- 4H-carborundum, magnesium-on-silicon substitution paired with a nitrogen-on-carbon substitution (Mg_Si–N_C), 4H polytype, charge -1, Cs symmetry, local vibrational mode: the 2nd highest of 2, in a phonon gap: r²SCAN (remark: its lab check passed, but had no case like this) ω_harm 710 cm^-1, harmonic LVM frequency (defect nitrogen as ¹⁵N instead of ¹⁴N) 702 cm^-1
- diamond cubic elemental silicon, substitutional arsenic dopant paired with a substitutional nitrogen dopant (As_Si–N_Si), charge 0, C3v symmetry, local vibrational mode: the only one, 2-fold degenerate: HSE06 at r2SCAN's lattice harmonic wavenumber for a supercell of 64 lattice sites with single-k-point sampling 706 cm^-1